DFT results

ωB97M-V/SMD//B3LYP-D4 run on H2O2-induced Nb–N bond breaking without O–O dissociation at an oxidized niobium nitride surface in water (cluster model: NbO(OH)2-NHNbO(OH)2), 3 extra explicit H2O, [etchant] = 1 M, incoming ligand coordinates to the metal first (remark: this method missed its lab check; includes the metal's uptake of water; the metal may hold too few waters; forms with a further bridge, which can be much lower, were left out) finished: E_elec(RC) rel. to isolated reactants = -132.7 kJ/mol, electronic energy of transition state 1 (niobium–oxygen bond formation) referenced to the infinitely separated reactants = -128.5 kJ/mol, electronic energy of the first intermediate (bond intact, new non-water ligand on the metal) relative to the separated reactants = -139.2 kJ/mol, TS2 electronic energy (H transfer, vs. free reactants) = -110.6 kJ/mol, electronic energy ΔE of intermediate 2 measured from the isolated reactants, with the bond retained and a new non-aqua ligand on the metal = -123.4 kJ/mol, electronic energy ΔE of the product complex referenced to the free reactants = -222.4 kJ/mol
ωB97M-V/SMD//B3LYP-D4 run on NH2O⁻-induced splitting of Si(GeH3)(OH)2-GeH3 (SiGe model cluster) at its Si–Ge bond under aqueous conditions, microsolvated by 3 extra waters, 1 mol/L etchant, associative route (remark: this method missed its lab check) finished: E_elec(RC) rel. to isolated reactants = -95.8 kJ/mol, relative electronic energy of TS1 (Si–O formation and H transfer, separated reactants set to zero) = -61.0 kJ/mol, E_el(INT1, adduct) − E_el(separated reactants) = -87.2 kJ/mol, TS2 electronic energy (Si-Ge bond breaks, vs. free reactants) = -79.8 kJ/mol, ΔE_elec of INT2 (bond broken, new group on the center) vs. separated reactants = -106.2 kJ/mol, relative electronic energy of TS3 (H transfer, separated reactants set to zero) = -83.7 kJ/mol
ωB97M-V/SMD//B3LYP-D4 run on aqueous Ge–Si oxidation reaction between H2O2 and the Ge(SiH3)3–SiH3 molecular cluster model of SiGe, single-step oxidation in 1 M etchant, 3 extra water molecules treated explicitly (remark: this method missed its lab check) finished: E_elec(RC) rel. to isolated reactants = -22.3 kJ/mol, electronic energy of the transition state relative to the separated reactants (Ge-O forms, Si-O forms, Ge-Si breaks, O-O breaks and 3 H transfers) = 69.1 kJ/mol, electronic energy ΔE of the product complex referenced to the free reactants = -433.8 kJ/mol
ωB97M-V/SMD//B3LYP-D4 run on Si-Ge bond breaking by F⁻(aq) in SiGe modeled as a SiH2F-GeH3 cluster, microsolvated by 3 extra waters, 1 mol/L etchant, associative route (remark: this method missed its lab check) finished: E_elec(RC) rel. to isolated reactants = -19.4 kJ/mol, E_el(INT1, adduct) − E_el(separated reactants) = -69.1 kJ/mol, ΔE‡_elec (separated reactants → TS2, Si–O bond formation) = -26.6 kJ/mol, ΔE_elec of INT2 (adduct) vs. separated reactants = -29.2 kJ/mol, relative electronic energy of TS3 (Si-Ge scission, separated reactants set to zero) = -24.6 kJ/mol, electronic energy of the third intermediate relative to the separated reactants (with the bond broken and a new group on the center) = -42.5 kJ/mol
ωB97M-V/SMD//B3LYP-D4 run on SiON wet-etch step in which HF and H3O⁺ jointly cleave the Si-O bond of the model cluster Si(OSiH3)2(NH2)-OSiH3 in water, microsolvated by 3 additional H2O, c(preassociated etchant) = 1 mol/L, associative path (remark: this method missed its lab check) finished: E_elec(RC) rel. to isolated reactants = -75.4 kJ/mol, E_el(TS1) − E_el(separated reactants) for Si–F bond formation with 2 H transfers = -76.9 kJ/mol, E_el(INT1, adduct) − E_el(separated reactants) = -130.2 kJ/mol, ΔE‡_elec (separated reactants → TS2, Si–O bond formation) = -89.3 kJ/mol, ΔE_elec of INT2 (adduct) vs. separated reactants = -109.8 kJ/mol, relative electronic energy of TS3 (H transfer, separated reactants set to zero) = -106.2 kJ/mol
ωB97M-V/SMD//B3LYP-D4 run on the aqueous cleavage of the Si-H bond of Si(OH)F2-H by HF2⁻, 3 further explicit waters, etchant at 1 mol/L, associative path (remark: this method missed its lab check) finished: E_elec(RC) rel. to isolated reactants = -36.5 kJ/mol, electronic energy of transition state 1 (silicon–fluorine bond formation) referenced to the infinitely separated reactants = -42.1 kJ/mol, E_el(INT1, adduct) − E_el(separated reactants) = -72.9 kJ/mol, electronic energy of the second transition state relative to the separated reactants (Si-F forms and H transfer) = -41.2 kJ/mol, ΔE_elec of INT2 (adduct) vs. separated reactants = -52.6 kJ/mol, electronic energy of the third transition state relative to the separated reactants (Si-H breaks and H transfer) = -27.9 kJ/mol
ωB97M-V/SMD//B3LYP-D4 run on aqueous H2O2 oxidation of the Si–H bond in the SiGe model cluster Si(GeH3)(SiH3)2–H, single-step oxidation in 1 M etchant, 3 extra water molecules treated explicitly (remark: this method missed its lab check) finished: E_elec(RC) rel. to isolated reactants = -22.2 kJ/mol, electronic energy ΔE of the product complex referenced to the free reactants = -436.8 kJ/mol
ωB97M-V/SMD//B3LYP-D4 run on OH⁻-induced splitting of Si(OSiH3)2(OH)-OSiH3 (SiO2 model cluster) at its Si–O bond under aqueous conditions, microsolvated by 3 extra waters, 1 mol/L etchant, associative route (remark: this method missed its lab check) finished: E_elec(RC) rel. to isolated reactants = -93.5 kJ/mol, E_el(TS1) − E_el(separated reactants) for Si–O bond formation with 2 H transfers = -35.2 kJ/mol, electronic energy of the intermediate (IM, adduct) relative to the separated-reactant asymptote = -98.1 kJ/mol, TS2 electronic energy (Si-O bond breaks, vs. free reactants) = -60.1 kJ/mol, electronic energy ΔE of the product complex referenced to the free reactants = -91.0 kJ/mol
ωB97M-V/SMD//B3LYP-D4 run on cleavage of the Si–H bond in Si(SiH3)3-H (Si cluster model) by aqueous OH⁻, microsolvated by 3 extra waters, 1 mol/L etchant, associative route (remark: this method missed its lab check) finished: E_elec(RC) rel. to isolated reactants = -20.1 kJ/mol, electronic energy of transition state 1 (silicon–oxygen bond formation) referenced to the infinitely separated reactants = -20.5 kJ/mol, electronic energy of the intermediate (IM, adduct) relative to the separated-reactant asymptote = -32.9 kJ/mol, electronic energy at the second saddle point (breaking Si···H bond, transfer of H) with the separated reactants taken as zero = 25.6 kJ/mol, electronic energy ΔE of the product complex referenced to the free reactants = -82.8 kJ/mol
ωB97M-V/SMD//B3LYP-D4 run on aqueous-phase hydrolysis of the Ge-O linkage by H3O⁺ in the GeCl(OH)2-OGeH3 cluster representing GeO2, microsolvated by 3 extra waters, 1 mol/L etchant, associative route (remark: this method missed its lab check) finished: E_elec(RC) rel. to isolated reactants = -45.4 kJ/mol, relative electronic energy of TS1 (Ge–O formation and H transfer, separated reactants set to zero) = -17.7 kJ/mol, E_el(INT1, adduct) − E_el(separated reactants) = -31.6 kJ/mol, TS2 electronic energy (H transfer, vs. free reactants) = -26.2 kJ/mol, ΔE_elec of INT2 (adduct) vs. separated reactants = -42.0 kJ/mol, relative electronic energy of TS3 (Ge-O scission, separated reactants set to zero) = -20.9 kJ/mol
ωB97M-V/SMD//B3LYP-D4 run on Si–N bond cleavage by aqueous NH2O⁻ in the silicon nitride cluster model Si(NH2)3-N(SiH3)2, microsolvated by 3 extra waters, 1 mol/L etchant, associative route (remark: this method missed its lab check) finished: E_elec(RC) rel. to isolated reactants = -37.5 kJ/mol, electronic energy of transition state 1 (silicon–oxygen bond formation) referenced to the infinitely separated reactants = 20.8 kJ/mol, electronic energy of the intermediate (IM, adduct) relative to the separated-reactant asymptote = -47.7 kJ/mol, TS2 electronic energy (Si-N bond breaks, vs. free reactants) = -12.9 kJ/mol, electronic energy ΔE of the product complex referenced to the free reactants = -68.5 kJ/mol
ωB97M-V/SMD//B3LYP-D4 run on oxidation by aqueous H2O2 of the Si–Si bond in silicon modeled as a Si(OH)3–SiH3 cluster, microsolvated by 4 additional H2O, c(etchant) = 1 mol/L, oxidation in multiple steps (remark: this method missed its lab check) finished: E_elec(RC) rel. to isolated reactants = -49.2 kJ/mol, relative electronic energy of TS1 (Si–O formation and H transfer, separated reactants set to zero) = 14.7 kJ/mol, electronic energy of the intermediate (IM, adduct) relative to the separated-reactant asymptote = 7.0 kJ/mol, electronic energy of the second transition state relative to the separated reactants (Si-O forms, Si-Si breaks, O-O breaks and 2 H transfers) = 35.2 kJ/mol, electronic energy ΔE of the product complex referenced to the free reactants = -600.5 kJ/mol
ωB97M-V/SMD//B3LYP-D4 run on H3PO4-assisted hydrolysis of the Si–N bond in the silicon nitride cluster model Si(NH2)2(OH)-NH2 in aqueous solution, microsolvated by 3 extra waters, 1 mol/L etchant, associative route (remark: this method missed its lab check) finished: E_elec(RC) rel. to isolated reactants = -76.6 kJ/mol, electronic energy of transition state 1 (silicon–oxygen bond formation) referenced to the infinitely separated reactants = -64.9 kJ/mol, E_el(INT1, adduct) − E_el(separated reactants) = -82.2 kJ/mol, electronic energy ΔE of the second TS (transfer of 2 H) measured from the separated reactants = -82.9 kJ/mol, ΔE_elec of INT2 (adduct) vs. separated reactants = -156.7 kJ/mol, relative electronic energy of TS3 (Si-N scission, separated reactants set to zero) = -111.6 kJ/mol
ωB97M-V/SMD//B3LYP-D4 run on aqueous cleavage of the As-O bond of As(OH)2-OAs(OH)2 (a cluster model of the native oxide of a III-V compound of As) by HF with H3O⁺, explicit solvation by 3 extra waters, 1 molar etchant in preassociated form, direct channel, not via an adduct (remark: this method missed its lab check) finished: E_elec(RC) rel. to isolated reactants = -53.5 kJ/mol, electronic energy of the transition state relative to the separated reactants (As-F forms, As-O breaks and 2 H transfers) = -6.3 kJ/mol, electronic energy ΔE of the product complex referenced to the free reactants = -74.7 kJ/mol
ωB97M-V/SMD//B3LYP-D4 run on cleavage of the Si–Si bond in the Si cluster model SiH2(OH)-SiH3 by HF in water, microsolvated by 3 extra waters, 1 mol/L etchant, associative route (remark: this method missed its lab check) finished: E_elec(RC) rel. to isolated reactants = -28.6 kJ/mol, E_el(TS1) − E_el(separated reactants) for Si–F bond formation with 2 H transfers = 0.6 kJ/mol, E_el(INT1, adduct) − E_el(separated reactants) = -3.3 kJ/mol, electronic energy of the second transition state (Si–Si bond breaking) with respect to the isolated reactants = 35.0 kJ/mol, ΔE_elec of INT2 (bond broken, new group on the center) vs. separated reactants = 25.1 kJ/mol, relative electronic energy of TS3 (transfer of 3 H, separated reactants = 0) = 29.4 kJ/mol
ωB97M-V/SMD//B3LYP-D4 run on aqueous cleavage of the Al-O bond of Al(OH)2(H2O)-OSi(OH)3 (a cluster model of a silicate of Al) by acetic acid, 3 extra explicit H2O, [etchant] = 1 M, incoming ligand coordinates to the metal first (remark: this method missed its lab check; includes the metal's uptake of water; the metal may hold too few waters; forms with a further bridge, which can be much lower, were left out) finished: E_elec(RC) rel. to isolated reactants = -82.1 kJ/mol, electronic energy of transition state 1 (aluminum–oxygen bond formation) referenced to the infinitely separated reactants = -77.6 kJ/mol, electronic energy of the first intermediate (bond intact, new non-water ligand on the metal) relative to the separated reactants = -104.9 kJ/mol, TS2 electronic energy (H transfer, vs. free reactants) = -68.4 kJ/mol, electronic energy ΔE of intermediate 2 measured from the isolated reactants, with the bond retained and a new non-aqua ligand on the metal = -74.2 kJ/mol, relative electronic energy of TS3 (Al-O scission, separated reactants set to zero) = -55.8 kJ/mol
ωB97M-V/SMD//B3LYP-D4 run on aqueous cleavage of the Si-H bond of Si(SiH3)3-H (a cluster model of silicon) by two HF, explicit solvation by 3 extra waters, 1 molar etchant in preassociated form, direct channel, not via an adduct (remark: this method missed its lab check) finished: E_elec(RC) rel. to isolated reactants = -21.8 kJ/mol, electronic energy of the transition state relative to the separated reactants (Si-F forms, Si-H breaks and 5 H transfers) = 50.8 kJ/mol, electronic energy ΔE of the product complex referenced to the free reactants = -52.0 kJ/mol
ωB97M-V/SMD//B3LYP-D4 run on Si-Si bond scission by HF(aq) in SiH(GeH3)(SiH3)-SiH3 (a molecular model of SiGe), microsolvated by 3 extra waters, 1 mol/L etchant, associative route (remark: this method missed its lab check) finished: E_elec(RC) rel. to isolated reactants = -21.7 kJ/mol, E_el(TS1) − E_el(separated reactants) for Si–F bond formation with 2 H transfers = 31.9 kJ/mol, electronic energy of the intermediate (IM, adduct) relative to the separated-reactant asymptote = 30.0 kJ/mol, electronic energy of the second transition state relative to the separated reactants (Si-Si breaks and H transfer) = 81.9 kJ/mol, electronic energy ΔE of the product complex referenced to the free reactants = -82.8 kJ/mol
ωB97M-V/SMD//B3LYP-D4 run on aqueous hydrolysis of the Si–O bond in the Sn silicate model cluster Si(OH)3-OSn(OH)3 with the assistance of H3PO4, microsolvated by 3 extra waters, 1 mol/L etchant, associative route (remark: this method missed its lab check; includes the metal's uptake of water; the metal may hold too few waters; forms with a further bridge, which can be much lower, were left out) finished: E_elec(RC) rel. to isolated reactants = -128.2 kJ/mol, electronic energy of transition state 1 (silicon–oxygen bond formation) referenced to the infinitely separated reactants = -79.4 kJ/mol, E_el(INT1, adduct) − E_el(separated reactants) = -82.0 kJ/mol, TS2 electronic energy (H transfer, vs. free reactants) = -69.3 kJ/mol, ΔE_elec of INT2 (adduct) vs. separated reactants = -77.1 kJ/mol, relative electronic energy of TS3 (H transfer, separated reactants set to zero) = -69.3 kJ/mol
ωB97M-V/SMD//B3LYP-D4 run on aqueous B–O bond breaking by the HF2⁻ ion in borosilicate glass modeled as the cluster [B(OH)3-OSiH3]⁻, microsolvated by 3 additional H2O, c(etchant) = 1 mol/L, dissociative path (remark: this method missed its lab check; continuum solvation is poor at so high a charge) finished: E_elec(RC) rel. to isolated reactants = -53.1 kJ/mol, electronic energy of the first transition state relative to the separated reactants (B-O breaks and H transfer) = -20.5 kJ/mol, electronic energy of the intermediate relative to the separated reactants (with the bond broken and nothing in its place) = -65.9 kJ/mol, ΔE‡_elec (separated reactants → TS2, B–F bond formation) = -33.4 kJ/mol, electronic energy ΔE of the product complex referenced to the free reactants = -64.4 kJ/mol
ωB97M-V/SMD//B3LYP-D4 run on aqueous cleavage of the Si-Br bond of Si(SiH3)3-Br (a cluster model of silicon after a halogen's etch) by water (helped by F⁻), microsolvated by 3 extra waters, 1 mol/L etchant, associative route (remark: this method missed its lab check) finished: E_elec(RC) rel. to isolated reactants = -32.6 kJ/mol, electronic energy of the intermediate (IM, adduct) relative to the separated-reactant asymptote = -53.0 kJ/mol, electronic energy of TS2 (Si–Br bond cleavage and 2 H transfers) relative to separated reactants = -53.3 kJ/mol, electronic energy ΔE of the product complex referenced to the free reactants = -82.6 kJ/mol
ωB97M-V/SMD//B3LYP-D4 run on Si–Si bond oxidation by H2O2 in the presence of NH3 in water (Si(SiH3)2(OH)-SiH3 cluster model of Si), stepwise oxidation mechanism, with 3 additional explicit waters, etchant as a preformed complex at 1 M (remark: this method missed its lab check) finished: E_elec(RC) rel. to isolated reactants = -45.8 kJ/mol, relative electronic energy of TS1 (Si–O formation and H transfer, separated reactants set to zero) = -19.6 kJ/mol, electronic energy of the intermediate (IM, adduct) relative to the separated-reactant asymptote = -36.2 kJ/mol, electronic energy of the second transition state relative to the separated reactants (Si-O forms, Si-Si breaks, O-O breaks and H transfer) = -17.3 kJ/mol, electronic energy ΔE of the product complex referenced to the free reactants = -568.5 kJ/mol
ωB97M-V/SMD//B3LYP-D4 run on the aqueous cleavage of the Si-Si bond of Si(SiH3)2(OH)-SiH3 (a cluster model of silicon) by HF2⁻, 1 further explicit water, etchant at 1 mol/L, associative path (remark: this method missed its lab check; with so few waters the separated reactants lie too high, so the etchant seems too reactive) finished: E_elec(RC) rel. to isolated reactants = -36.8 kJ/mol, electronic energy of transition state 1 (silicon–fluorine bond formation) referenced to the infinitely separated reactants = -9.9 kJ/mol, E_el(INT1, adduct) − E_el(separated reactants) = -24.2 kJ/mol, ΔE_elec of INT2 (bond broken, new group on the center) vs. separated reactants = 17.6 kJ/mol, relative electronic energy of TS3 (H transfer, separated reactants set to zero) = 20.1 kJ/mol, electronic energy ΔE of the product complex referenced to the free reactants = -155.0 kJ/mol
ωB97M-V/SMD//B3LYP-D4 run on the aqueous cleavage of the Si-C bond of Si(OH)3-CH=CH2 (a cluster model of a low-k film, as made or after a plasma) by HF, 3 further explicit waters, etchant at 1 mol/L, associative path (remark: this method missed its lab check) finished: E_elec(RC) rel. to isolated reactants = -30.8 kJ/mol, relative electronic energy of TS1 (Si–F formation and H transfer, separated reactants set to zero) = 2.2 kJ/mol, electronic energy of the intermediate (IM, adduct) relative to the separated-reactant asymptote = -12.4 kJ/mol, relative electronic energy of transition state 2 (Si-C scission and H transfer, separated reactants as zero) = 74.2 kJ/mol, electronic energy ΔE of the product complex referenced to the free reactants = -147.7 kJ/mol
ωB97M-V/SMD//B3LYP-D4 run on the aqueous cleavage of the Si-Si bond of SiH2(OH)-SiH2BH3⁻ (a cluster model of boron-doped silicon) by HF, 3 further explicit waters, etchant at 1 mol/L, associative path (remark: this method missed its lab check) finished: E_elec(RC) rel. to isolated reactants = -35.2 kJ/mol, E_el(TS1) − E_el(separated reactants) for Si–F bond formation with 2 H transfers = 11.6 kJ/mol, electronic energy of the intermediate (IM, adduct) relative to the separated-reactant asymptote = 3.5 kJ/mol, electronic energy of the second transition state relative to the separated reactants (Si-Si breaks and H transfer) = 82.6 kJ/mol, electronic energy ΔE of the product complex referenced to the free reactants = -151.7 kJ/mol
ωB97M-V/SMD//B3LYP-D4 run on Si–O bond cleavage in SiF3-OSiH3 (SiO2 cluster model) by HO2⁻ in aqueous solution with the anion's O–O bond left intact, microsolvated by 3 extra waters, 1 mol/L etchant, associative route (remark: this method missed its lab check) finished: E_elec(RC) rel. to isolated reactants = -23.6 kJ/mol, E_el(INT1, adduct) − E_el(separated reactants) = -125.7 kJ/mol, ΔE‡_elec (separated reactants → TS2, Si–O bond formation) = -105.4 kJ/mol, ΔE_elec of INT2 (adduct) vs. separated reactants = -121.9 kJ/mol, relative electronic energy of TS3 (transfer of 3 H, separated reactants = 0) = -84.4 kJ/mol, electronic energy of the adduct (third intermediate) referenced to the infinitely separated reactants = -123.2 kJ/mol
ωB97M-V/SMD//B3LYP-D4 run on Si–N bond scission by NH4⁺/HF2⁻ in water for the Si(NH2)3-N(SiH3)2 cluster model of silicon nitride, microsolvated by 3 additional H2O, c(preassociated etchant) = 1 mol/L, associative path (remark: this method missed its lab check) finished: E_elec(RC) rel. to isolated reactants = -57.0 kJ/mol, electronic energy of transition state 1 (silicon–fluorine bond formation) referenced to the infinitely separated reactants = -43.7 kJ/mol, E_el(INT1, adduct) − E_el(separated reactants) = -102.2 kJ/mol, electronic energy ΔE of the second TS (transfer of 2 H) measured from the separated reactants = -58.7 kJ/mol, ΔE_elec of INT2 (adduct) vs. separated reactants = -93.1 kJ/mol, E_elec of the Si–F bond-forming transition state TS3 relative to the sum of the isolated reactant energies = -75.6 kJ/mol
ωB97M-V/SMD//B3LYP-D4 run on hydrolysis of the In–As bond in the InAs cluster model In(OH)2(H2O)-AsH2 by H2O in aqueous solution, hydrolysis in pure H₂O, 3 explicit waters in addition to the reactants (remark: this method missed its lab check; includes the metal's uptake of water; the metal may hold too few waters) finished: E_elec(RC) rel. to isolated reactants = -71.2 kJ/mol, electronic energy of the first transition state relative to the separated reactants (H transfer) = 51.3 kJ/mol, electronic energy of the intermediate relative to the separated reactants (with the bond whole and no new group other than water on the metal) = -10.3 kJ/mol, TS2 electronic energy (In-As bond breaks, vs. free reactants) = 6.7 kJ/mol, electronic energy ΔE of the product complex referenced to the free reactants = 6.0 kJ/mol
ωB97M-V/SMD//B3LYP-D4 run on aqueous cleavage of the Si-N bond of SiF3-NHSiH3 (a cluster model of silicon nitride) by water (helped by NH4⁺), microsolvated by 3 extra waters, 1 mol/L etchant, associative route (remark: this method missed its lab check) finished: E_elec(RC) rel. to isolated reactants = -28.2 kJ/mol, electronic energy of transition state 1 (silicon–oxygen bond formation) referenced to the infinitely separated reactants = -28.5 kJ/mol, E_el(INT1, adduct) − E_el(separated reactants) = -50.4 kJ/mol, TS2 electronic energy (H transfer, vs. free reactants) = -41.6 kJ/mol, ΔE_elec of INT2 (adduct) vs. separated reactants = -50.7 kJ/mol, relative electronic energy of TS3 (H transfer, separated reactants set to zero) = -43.7 kJ/mol
ωB97M-V/SMD//B3LYP-D4 run on cleavage of the Si–Si bond in the Si cluster model Si(OH)3-SiH3 by HF in water, microsolvated by 2 extra waters, 1 mol/L etchant, associative route (remark: this method missed its lab check) finished: E_elec(RC) rel. to isolated reactants = -33.5 kJ/mol, E_el(TS1) − E_el(separated reactants) for Si–F bond formation with 2 H transfers = -5.4 kJ/mol, electronic energy of the intermediate (IM, adduct) relative to the separated-reactant asymptote = -16.0 kJ/mol, electronic energy of the second transition state relative to the separated reactants (Si-Si breaks and 2 H transfers) = 28.5 kJ/mol, electronic energy ΔE of the product complex referenced to the free reactants = -168.9 kJ/mol
ωB97M-V/SMD//B3LYP-D4 run on aqueous cleavage of the Si-H bond of Si(SiH3)(PH2)(OH)-H (a cluster model of silicon with phosphorus) by OH⁻, microsolvated by 3 extra waters, 1 mol/L etchant, associative route (remark: this method missed its lab check) finished: E_elec(RC) rel. to isolated reactants = -76.5 kJ/mol, relative electronic energy of TS1 (Si–O formation and H transfer, separated reactants set to zero) = -36.6 kJ/mol, E_el(INT1, adduct) − E_el(separated reactants) = -71.3 kJ/mol, TS2 electronic energy (Si-H bond breaks, vs. free reactants) = -22.7 kJ/mol, ΔE_elec of INT2 (bond broken, new group on the center) vs. separated reactants = -41.2 kJ/mol, relative electronic energy of TS3 (H transfer, separated reactants set to zero) = -37.4 kJ/mol
ωB97M-V/SMD//B3LYP-D4 run on aqueous Al-N scission with H2SO4 as the etching species (Al(OH)2(H2O)-NHAl(OH)2(H2O) cluster for AlN), microsolvated by 3 additional H2O, c(preassociated etchant) = 1 mol/L, entering ligand first adds to the metal center (remark: this method missed its lab check; includes the metal's uptake of water; the metal may hold too few waters; forms with a further bridge, which can be much lower, were left out) finished: E_elec(RC) rel. to isolated reactants = -105.1 kJ/mol, relative electronic energy of TS1 (Al–O formation and H transfer, separated reactants set to zero) = -104.9 kJ/mol, electronic energy change from separated reactants to the intermediate in which the metal has gained a ligand other than water and the bond is still intact = -189.4 kJ/mol, TS2 electronic energy (Al-N bond breaks, vs. free reactants) = -78.6 kJ/mol, electronic energy ΔE of the product complex referenced to the free reactants = -165.0 kJ/mol